Crystal; Symmetry; Functional; Total magnetic moment per atom [μB/atom]
rubidium niobate (RbNbO3); R3m; r2SCANh; 0.00